Computed values

PBE+D3(BJ) predicts that CdZn<sub>5</sub>S<sub>4</sub>TeSe (Cm) (remark: doubtful: it includes the strain energy of another functional's geometry) has a mixing energy relative to CdZn<sub>5</sub>S<sub>4</sub>Te<sub>2</sub> and CdZn<sub>5</sub>S<sub>4</sub>Se<sub>2</sub> in the Cm structure of -2.174 meV/atom.